According to PBEsol+U, Zn2BeS2Se (space group P3m1, no. 156) ((0001)-plane biaxial strain: +3%, cell clamped out of plane) has an E_strain of 15.68 meV atom⁻¹ and an average in-plane stress (tensile positive) of 4.616 GPa. At the SevenNet-l3i5 (machine-learned potential) level, fcc silver ((001)-plane biaxial strain: +1.5%, cell clamped out of plane) shows an E_strain of 4.685 meV atom⁻¹ and an average in-plane stress (tensile positive) of 2.655 GPa. According to PET-OMat-S (machine-learned potential), halite (sodium chloride) (-1.6% [110] uniaxial strain) has an E_strain of 0.651 meV atom⁻¹ and a longitudinal stress in uniaxial tension (+) or compression (−) of -0.569 GPa. According to DFT (PBEsol), BaCu2S2 (space group I4/mmm) (+3% biaxial strain in the (001) plane) has an E_strain of 12.30 meV atom⁻¹ and an average in-plane stress (tensile positive) of 3.491 GPa. At the LAK level, Na2O (space group Fm-3m) (-2% uniaxial strain along [001]) shows an E_strain of 1.635 meV atom⁻¹ and a longitudinal stress in uniaxial tension (+) or compression (−) of -2.204 GPa. According to Vashishta (force field), ZB indium phosphide (biaxially strained by -1.5% in the (111) plane) has an E_strain of 4.837 meV atom⁻¹ and an average in-plane stress (tensile positive) of -2.083 GPa. According to LAK, HfSiC2 (space group P-4m2) (+1.5% biaxial strain in the (001) plane, other dimensions held) has an E_strain of 6.702 meV atom⁻¹ and an average in-plane stress (tensile positive) of 5.399 GPa. At the DFT (PBEsol) level, beta-magnesium silicide ([001] axis strained by +3%, remaining dimensions unchanged) shows an E_strain of 6.793 meV atom⁻¹ and a longitudinal stress in uniaxial tension (+) or compression (−) of 3.371 GPa. According to PET-OMat-S (machine-learned potential), CsCl-type AgLi (space group Pm-3m, no. 221) (biaxially strained by +2% in the (110) plane) has an E_strain of 2.781 meV atom⁻¹ and an average in-plane stress (tensile positive) of 1.334 GPa. According to PET-OMAD-S (machine-learned potential), cubic aluminum phosphide (biaxially strained by +3% in the (001) plane) has an E_strain of 12.75 meV atom⁻¹ and an average in-plane stress (tensile positive) of 3.273 GPa. According to MACE-MPA-0 (machine-learned potential), rock-salt CaS (space group Fm-3m) (+2.4% biaxial strain in the (001) plane) has an E_strain of 10.55 meV atom⁻¹ and an average in-plane stress (tensile positive) of 2.838 GPa. According to r2SCAN+rVV10, C (space group R-3m) (-3% biaxial strain in the (0001) plane) has an E_strain of 68.94 meV atom⁻¹ and an average in-plane stress (tensile positive) of -43.86 GPa. At the PBE+D3(BJ) level, rocksalt magnesium oxide ((001)-plane biaxial strain: -1.5%, cell clamped out of plane) shows an E_strain of 5.605 meV atom⁻¹ and an average in-plane stress (tensile positive) of -6.643 GPa. At the SevenNet-0 (machine-learned potential) level, L12 TiPd3 (space group Pm-3m) (-0.8% uniaxial strain along [001]) shows an E_strain of 0.299 meV atom⁻¹ and a longitudinal stress in uniaxial tension (+) or compression (−) of -0.784 GPa. At the DFT (PBEsol) level, zincblende zinc sulphide (space group F-43m, no. 216) ((001)-plane biaxial strain: +2%, cell clamped out of plane) shows an E_strain of 7.304 meV atom⁻¹ and an average in-plane stress (tensile positive) of 3.163 GPa. At the EAM (force field) level, C15 Mo2Zr (biaxially strained by +1.2% in the (001) plane) shows an E_strain of 5.686 meV atom⁻¹ and an average in-plane stress (tensile positive) of 4.156 GPa.